First-principles data

Crystal	Space group	Case	Functional	Remark	Result
ZnInGaO4	R3m, no. 160	Mg_Zn center, ordered supercell, charge state 0, 1E+20 defects/cc, isotropic average	r²SCAN + T-matrix and Boltzmann transport	this method missed its lab check; the real, disordered material conducts heat much less well; probably a little high, from the phonon mesh	drop in κ_lat at T = 300 K 5.7 %; excess thermal resistivity at 300 K 2.4 m K/kW
amorphous SiO2 film surface with an areal OH density of 4.1/nm²	-	reaction O-[C2H6ClSi]* + Hf(NMe2)4 → O-Hf(NMe2)3* + [C2H6ClSi]NMe2 (Hf(NMe2)4 = tetrakis(dimethylamido)hafnium) at a full inhibitor layer of dichlorodimethylsilane (bound by SiMe2Cl2 + H* → SiC2H6Cl* + HCl; 2.8 per nm²), A = 1.45 nm² per cell	r²SCAN+rVV10	not checked against measurements; an unconfirmed saddle; one patch of a glass that a learned potential made; the slab has a lower form	saddle-point energy relative to the isolated reactants 1.92 eV; barrier height measured from the adsorbed state 2.59 eV